Task: estimate the PET-OMat-S (machine-learned potential) result for Fe<sub>5</sub>Ge<sub>2</sub>Si in Fmmm (remark: not the ground state).
Answer: G<sub>Hill</sub> 86.22 GPa, polycrystalline Young's modulus (Hill) 228.7 GPa, highest phonon frequency at q = 0 for the cell used in the calculation 355.8 1/cm, Poisson's ratio (Voigt–Reuss–Hill average) 0.326, v<sub>L</sub> (polycrystal) 6.335 km/s and speed of sound (shear waves, polycrystal) 3.219 km/s

Q: What does HSE give for CeSc2In3 in P4/mmm (remark: doubtful: it includes the strain energy of another functional's geometry)?
A: The formation energy from the elements is -0.47 eV per atom.

Q: What does MS-PBEl give for Ni<sub>2</sub>PtGe in I-4m2?
A: The mean atomic volume is 12.4 Å³/atom.

Q: What does GGA-PBEsol give for Sc4Ir3 in R-3m (-0.5% uniaxial strain along [11-20])?
A: The density of states within about 0.2 eV of the Fermi energy is 0.571 states/eV per atom, the strain energy is 0.185 meV/atom and the uniaxial normal stress (compression negative) is -0.681 GPa.

Q: What does HSEsol give for PbTi3O7 in P21/m (-2% uniaxial strain along [100])?
A: The theoretical smallest direct gap is 3.584 eV.

Q: What does AM05 give for NiPt<sub>3</sub> in P4/mmm?
A: The net spin moment is 0.37 Bohr magnetons per atom.

Task: estimate the LDA+U result for NaPuCO5 in P63/mmc.
Answer: net spin moment 0.38 Bohr magnetons per atom

Task: estimate the SevenNet-l3i5+D3(BJ) (machine-learned potential) result for ordered Na<sub>0.5</sub>Li<sub>0.5</sub>TaO<sub>3</sub> in R3 (R3 ordering, 100% unlike pairs).
Answer: mean atomic volume 11.4 Å³/atom

Experiment gives Mo3Al (A15, Pm-3n) a band gap of 0 eV (a metal, no gap).
Task: estimate the LAK result for Mo<sub>3</sub>Al in Immm.
Answer: theoretical band gap E<sub>g</sub> 0.00 eV

Task: estimate the GGA-PBEsol result for AlCu<sub>2</sub>Ca in R-3m.
Answer: crystal density 4.281 g/cm3, average nearest-neighbor distance ⟨d<sub>NN</sub>⟩ 2.551 angstrom, unit-cell edge length a 4.206 angstrom, c lattice constant 14.75 angstrom and average Ca-site bond length (14 nearest neighbors) 3.256 angstrom

Q: What does MS-PBEl give for 1T-VTe2 in P-3m1 (spins alternating (0001) planes) (remark: doubtful: it includes the strain energy of another functional's geometry)?
A: The relative energy vs. FM start is 1.10 meV per V atom.

Q: What does AM05 give for V<sub>2</sub>ScB<sub>6</sub> in P6/mmm (P6/mmm ordering, 42% unlike pairs)?
A: The density of states within about 0.4 eV of the Fermi energy is 0.295 states/eV per atom and the total energy minus that of the P6/mmm configuration in which 50% of pairs are unlike is -14.44 meV/atom.

Task: estimate the rSCAN result for Ta2N in P-31m.
Answer: density of states within about 0.2 eV of the Fermi energy 0.326 states/eV per atom

Q: What does GAM give for ordered Hg<sub>0.25</sub>Mg<sub>0.75</sub>S in R3m?
A: The average electron effective mass is 0.26 m0.

Task: estimate the DFT-LDA result for Nb8Cu in I4/mmm.
Answer: theoretical band gap E<sub>g</sub> 0.00 eV

Task: estimate the PET-OMat-S (machine-learned potential) result for ordered Al<sub>2</sub>Si<sub>0.5</sub>Ge<sub>0.5</sub>S<sub>5</sub> in P1.
Answer: lowest optical-branch frequency at the BZ center (negative for an imaginary mode) 49.69 1/cm